crystal	case	theory	remark	minimum Ag-Al distance [Å]	minimum Ag-Ru distance [Å]	Bader charge of the Ag solute [e]	additional expansion perpendicular to the boundary plane vs. the clean boundary [Å]
substitutional Ag on Ru sites at the Σ3 (111)[1-10] STGB in CsCl-structured RuAl	1.62 solute atoms per nm²	r2SCAN	the solute's site lies off the boundary plane	2.66	2.91	-0.86	0.04